Calculated properties

compound, space group, case, theory, result
Sn2CO2, "I-4m2, no. 119", at 3 GPa, PBEsol, cell volume per atom 13.8 A^3/atom
Ga6PAs2Sb3, Pm, -, PET-MAD-S 1.6 (machine-learned potential), lowest zone-centre optic mode frequency (negative when imaginary) 49.39 cm^-1